According to LDA, L12 ScPt3 in Pm-3m (+4.5% uniaxial strain along [001]) (remark: without LO-TO splitting) has a top optical phonon of 235 cm-1.